Calculated properties

intermediate species in the vapor-phase ligand exchange of Mo(CH2CHCH2)4 with AlCl3 producing Mo(CH2CHCH2)3Cl and Al(CH2CHCH2)Cl2, singlet spin state, old bonds retained alongside the new by ωB97X-D3(BJ) → length of the Mo–C bond that is cleaved in the reaction 2.54 angstrom, bond order (Mayer) of the Mo–C bond broken on going from reactants to products 0.74, length of the Al–Cl bond that is cleaved in the reaction 2.24 angstrom, bond order (Mayer) of the Al–Cl bond broken on going from reactants to products 0.72, distance between the Mo and Cl atoms that become bonded in the reaction 2.61 angstrom, Mayer bond order of the Mo–Cl bond formed in the reaction 0.52
gas-phase metathesis of Mo(CH2CHCH2)4 with SiH3N(CH3)2 yielding Mo(CH2CHCH2)3(N(CH3)2) and SiH3CH2CHCH2 by ωB97X-D3(BJ) → first reactant's reacting Mo–C bond length 2.29 angstrom, Mayer's bond order for the reacting molybdenum-carbon bond in the first-listed reactant 1.93, Hirshfeld partial charge on the Mo atom of the first reactant 0.48 e, bond distance d(Si–N) (reactant 2, reacting bond) 1.72 angstrom, MBO of the reacting Si–N bond in reactant 2 1.11, q(Si) (Hirshfeld, second reactant) 0.34 e
the gas-phase silylation MoH2(EtCp)2 + SiH4 → MoH2(EtCp)(SiH3) + EtCpH, EtCpH: 1-ethylcyclopentadiene by ωB97X-D3(BJ) → first reactant's reacting Mo–C bond length 2.22 angstrom, Mayer's bond order for the reacting molybdenum-carbon bond in the first-listed reactant 2.37, Hirshfeld partial charge on the Mo atom of the first reactant 0.35 e, bond distance d(H–Si) (reactant 2, reacting bond) 1.48 angstrom, MBO of the reacting H–Si bond in reactant 2 0.96
reactant complex of the gas-phase protolysis MoH2(EtCp)2 + HCl → MoH2(EtCp)Cl + EtCpH, singlet; EtCpH: 1-ethylcyclopentadiene by ωB97X-D3(BJ) → length of the Mo–C bond that is cleaved in the reaction 2.23 angstrom, bond order (Mayer) of the Mo–C bond broken on going from reactants to products 2.41, length of the H–Cl bond that is cleaved in the reaction 1.32 angstrom, bond order (Mayer) of the H–Cl bond broken on going from reactants to products 0.86, distance between the Mo and Cl atoms that become bonded in the reaction 3.91 angstrom, Mayer bond order of the Mo–Cl bond formed in the reaction 0.04